DFT results

We ran r2SCAN molecular dynamics on one impact of a neutral 25 eV Cl atom on amorphous InGaZnO₄ with no surface termination (at normal incidence, lateral offsets 0.86 Å from O (2.0 Å down from the top) and 1.02 Å from Zn (2.0 Å down from the top), surface at 0 K) (remark: one trajectory, not a mean; a learned potential made the glass) and found that its maximum depth d_max of Cl below the topmost host atom (negative above it) is 1.64 Å, its minimum projectile–Ga distance along the trajectory is 2.16 Å, its minimum projectile–In distance along the trajectory is 2.91 Å, its minimum projectile–O distance along the trajectory is 1.40 Å, its minimum projectile–Zn distance along the trajectory is 1.51 Å and its highest single-atom oxygen recoil energy in the target is 4.12 eV.